First-principles data

r²SCAN gives Sn2Cu2Li3Na [#115] a wavenumber of the lowest optical phonon at the Γ point of 72 cm^-1 and a maximum phonon frequency ω_max at the Gamma point (no NAC) of 368 cm^-1. r²SCAN+rVV10 predicts that Rb3As9P2 [#60] has a wavenumber of the lowest optical phonon at the Γ point of 13 cm^-1 and a maximum phonon frequency ω_max at Γ (with NAC) of 324 cm^-1. r²SCAN+U gives SnTiCu2Na4O8 [#2] a wavenumber of the lowest optical phonon at the Γ point of 134 cm^-1. r²SCAN gives fluorite-type lanthanum dihydride a wavenumber of the lowest optical phonon at the Γ point of 809 cm^-1 and a maximum phonon frequency ω_max at the Gamma point (no NAC) of 963 cm^-1. r²SCAN+rVV10 gives Bi2In3Sb4S12Cl3 [C2/m] a wavenumber of the lowest optical phonon at the Γ point of 24 cm^-1, a maximum phonon frequency ω_max at Γ (with NAC) of 309 cm^-1 and an average polar-mode frequency ⟨ω⟩ of 40 cm^-1. r²SCAN+rVV10 gives Mg3K2Te4 [#6] a wavenumber of the lowest optical phonon at the Γ point of 40 cm^-1, a maximum phonon frequency ω_max at Γ (with NAC) of 314 cm^-1 and an average polar-mode frequency ⟨ω⟩ of 84 cm^-1. r²SCAN gives TaZr3LiN6 [#5] a wavenumber of the lowest optical phonon at the Γ point of 79 cm^-1 and a maximum phonon frequency ω_max at the Gamma point (no NAC) of 767 cm^-1. r²SCAN+U predicts that Mn4Sr3BaO12 [#229] has a wavenumber of the lowest optical phonon at the Γ point of 79 cm^-1. r²SCAN predicts that Gd2Sn2O7 [Fd-3m] has a wavenumber of the lowest optical phonon at the Γ point of 62 cm^-1. r²SCAN+U gives hexagonal yttrium orthoferrite [#185] a wavenumber of the lowest optical phonon at the Γ point of 97 cm^-1. r²SCAN predicts that RuTiYO6 [#14] has a wavenumber of the lowest optical phonon at the Γ point of 86 cm^-1. r²SCAN+U predicts that AlMoO4H2 [#4] has a wavenumber of the lowest optical phonon at the Γ point of 184 cm^-1. r²SCAN+U gives TiCuNa2O4 [#15] a wavenumber of the lowest optical phonon at the Γ point of 112 cm^-1. r²SCAN+U gives CoSnTa2O8 [Cmmm] a wavenumber of the lowest optical phonon at the Γ point of 39 cm^-1. r²SCAN+U gives Na2NiTiO4 [P2/c] a wavenumber of the lowest optical phonon at the Γ point of 147 cm^-1. r²SCAN+rVV10 predicts that In8As2Se9 [#143] has a wavenumber of the lowest optical phonon at the Γ point of 8 cm^-1, a maximum phonon frequency ω_max at Γ (with NAC) of 260 cm^-1 and a largest eigenvalue of the static dielectric tensor of 10.7. r²SCAN+U gives TaCu2Gd2LaSrO10 [#2] a wavenumber of the lowest optical phonon at the Γ point of 30 cm^-1. r²SCAN gives AlGe3O8 [Immm] a wavenumber of the lowest optical phonon at the Γ point of 175 cm^-1 and a maximum phonon frequency ω_max at the Gamma point (no NAC) of 813 cm^-1.